initially bare bixbyite In2O3(111), after adsorbing 6.8 HF per nm², 1.78 nm² cell by r2SCAN+rVV10 (remark: a rebuilt layer, which a real surface needn't reach; from a provisional projection) -> mean F-In ICOHP for added F bonded to 2 In -2.95 eV, ICOBI_avg (F–In) for added F with 2 F–In bonds 0.28